First-principles data

Y6AsSe5 (C2/m), point defect As_Se^0 (site 2 of 3), 36-atom supercell by DFT-r2SCAN => average outward displacement of the defect's nearest neighbors -0.058 Å, maximum host-atom displacement 0.065 Å
YGa4Al (Pmma), point defect Va_Ga^0 (next to 4 Al, 6 Ga and 2 Y), 48-atom supercell by DFT-PBEsol => average outward displacement of the defect's nearest neighbors -0.052 Å, maximum host-atom displacement 1.151 Å
InGa3P3Sb (Pm), point defect In_P^0 (next to 4 Ga), 32-atom supercell by DFT-r2SCAN => average outward displacement of the defect's nearest neighbors 0.178 Å, maximum host-atom displacement 0.276 Å
MgCuAs (Pnma), point defect Va_Mg^0 (9-fold site), 48-atom supercell by DFT-r2SCAN => average outward displacement of the defect's nearest neighbors -0.033 Å, maximum host-atom displacement 0.151 Å
Ba2SrPbSe4 (P2/m), neutral Sr-on-Ba antisite (site 1 of 2), 32-atom cell by DFT-r2SCAN => average outward displacement of the defect's nearest neighbors -0.099 Å, maximum host-atom displacement 0.162 Å
SrMg4Ga2 (Cmmm), neutral Sr vacancy, 42-atom cell by DFT-r2SCAN => average outward displacement of the defect's nearest neighbors -0.026 Å, maximum host-atom displacement 0.119 Å
TiHf5NbC7 (Cm), point defect Va_Hf^0 (site 5 of 5), 42-atom supercell by DFT-r2SCAN => average outward displacement of the defect's nearest neighbors 0.116 Å, maximum host-atom displacement 0.118 Å
Pb7S4Se3 (Cm), point defect Va_Se^0 (site 2 of 3), 42-atom supercell by DFT-r2SCAN => average outward displacement of the defect's nearest neighbors -0.114 Å, maximum host-atom displacement 0.120 Å
Pd9CuIn2 (P4/mmm), point defect Cu_Pd^0 (site 2 of 4), 24-atom supercell by DFT-r2SCAN => average outward displacement of the defect's nearest neighbors -0.020 Å, maximum host-atom displacement 0.091 Å
LaF2I (R-3m), point defect Va_I^0, 32-atom supercell by r²SCAN+D3(BJ) => average outward displacement of the defect's nearest neighbors -0.017 Å, maximum host-atom displacement 0.063 Å
Ca2IrPd3Ga4 (P-4m2), point defect Ir_Pd^0 (4-fold site), 30-atom supercell by DFT-r2SCAN => average outward displacement of the defect's nearest neighbors -0.029 Å, maximum host-atom displacement 0.045 Å
Y2HfN3 (I4/mmm), point defect Hf_Y^0, 30-atom supercell by DFT-r2SCAN => average outward displacement of the defect's nearest neighbors -0.106 Å, maximum host-atom displacement 0.135 Å
ZrTi5C6 (P-3m1), point defect Va_Ti^0 (site 2 of 3), 48-atom supercell by DFT-r2SCAN (remark: doubtful: the cell's symmetry or starting geometry may have kept it from a lower structure) => average outward displacement of the defect's nearest neighbors 0.065 Å, maximum host-atom displacement 0.067 Å
Mg4Au2Ag3 (P-3m1), neutral Mg-on-Ag antisite (8-fold site), 36-atom cell by DFT-r2SCAN => average outward displacement of the defect's nearest neighbors 0.085 Å, maximum host-atom displacement 0.104 Å
Ba6GaSb2 (P31m), point defect Ga_Sb^0, 27-atom supercell by DFT-r2SCAN => average outward displacement of the defect's nearest neighbors -0.054 Å, maximum host-atom displacement 0.131 Å
HfTaAl4 (F-43m), point defect Va_Hf^0, 48-atom supercell by DFT-r2SCAN => average outward displacement of the defect's nearest neighbors 0.014 Å, maximum host-atom displacement 0.089 Å
Hf2ZrInC (P4/mmm), point defect Va_Hf^0, 30-atom supercell by DFT-r2SCAN => average outward displacement of the defect's nearest neighbors 0.016 Å, maximum host-atom displacement 0.236 Å
YZnGa2 (P4/mmm), point defect Va_Zn^0, 32-atom supercell by DFT-r2SCAN => average outward displacement of the defect's nearest neighbors 0.003 Å, maximum host-atom displacement 0.063 Å
CdHg7S3Te5 (P1), neutral Hg vacancy (site 4 of 7), 32-atom cell by DFT-r2SCAN => average outward displacement of the defect's nearest neighbors -0.184 Å, maximum host-atom displacement 0.359 Å
MgRh2PtB (P4/mmm), point defect Va_B^0, 30-atom supercell by DFT-r2SCAN => average outward displacement of the defect's nearest neighbors -0.098 Å, maximum host-atom displacement 0.190 Å
Sc3ZnGa2 (P4/mmm), point defect Ga_Zn^0, 24-atom supercell by DFT-r2SCAN => average outward displacement of the defect's nearest neighbors 0.005 Å, maximum host-atom displacement 0.030 Å
Au4In3Sn3Sb2 (Cm), point defect Sn_In^0 (site 3 of 3), 36-atom supercell by DFT-r2SCAN => average outward displacement of the defect's nearest neighbors 0.022 Å, maximum host-atom displacement 0.073 Å
Ti2NbMoSe8 (Cm), point defect Va_Se^0 (site 6 of 8), 24-atom supercell by r²SCAN+rVV10 (remark: doubtful) => average outward displacement of the defect's nearest neighbors 0.248 Å, maximum host-atom displacement 0.616 Å
IrIn5 (Pmma), point defect Va_In^0 (site 3 of 4), 24-atom supercell by DFT-r2SCAN (remark: doubtful: the result may have an error that comes from the set-up or the analysis) => average outward displacement of the defect's nearest neighbors -0.107 Å
NbMo2Pt4Al4 (Cm), point defect Va_Pt^0 (next to 2 Al, 2 Mo, 2 Nb and 6 Pt), 33-atom supercell by DFT-r2SCAN => average outward displacement of the defect's nearest neighbors -0.049 Å, maximum host-atom displacement 0.108 Å
Nb5Fe4Si4 (I4/m), point defect Va_Si^0, 26-atom supercell by DFT-r2SCAN => average outward displacement of the defect's nearest neighbors -0.312 Å, maximum host-atom displacement 0.399 Å
NbCo6Al5 (Cmmm), point defect Va_Co^0 (next to 7 Al, 6 Co and 1 Nb), 36-atom supercell by DFT-PBEsol => average outward displacement of the defect's nearest neighbors -0.019 Å, maximum host-atom displacement 0.099 Å
SrRhGeSi2 (I4mm), point defect Va_Rh^0, 25-atom supercell by DFT-r2SCAN => average outward displacement of the defect's nearest neighbors 0.045 Å, maximum host-atom displacement 0.272 Å
LaZn5Ga7 (C2), point defect Va_Ga^0 (next to 5 Ga, 2 La and 5 Zn), 26-atom supercell by DFT-r2SCAN => average outward displacement of the defect's nearest neighbors -0.103 Å, maximum host-atom displacement 0.261 Å
Hf5Cu3 (P4/mmm), point defect Cu_Hf^0 (8-fold site), 32-atom supercell by DFT-r2SCAN => average outward displacement of the defect's nearest neighbors -0.138 Å, maximum host-atom displacement 0.138 Å
Au6Si (P4/mmm), point defect Va_Au^0 (site 2 of 3), 28-atom supercell by DFT-r2SCAN => average outward displacement of the defect's nearest neighbors -0.051 Å, maximum host-atom displacement 0.080 Å
La2Au3ZnGa4 (P-4m2), point defect La_Au^0 (4-fold site), 30-atom supercell by DFT-r2SCAN => average outward displacement of the defect's nearest neighbors 0.212 Å, maximum host-atom displacement 0.602 Å